Simulation summary

We ran HSE06 on r²SCAN geometries on an O atom (bonded to 2 In and 1 Ga; 3.36 Å from the defect) at an O vacancy holding two H (charge 0; as two H on metals; the missing O was bonded to 2 In and 2 Zn; nearest metals In at 2.0 Å, Zn at 2.2 Å, In at 2.3 Å, Zn at 2.5 Å and Zn at 3.5 Å) in low-density amorphous InGaZnO4 (5.53 g/cm³) (remark: such values missed their lab check; a learned potential made the glass) and found that its electric quadrupole coupling constant C_Q of the O-17 nucleus is 4.07 MHz.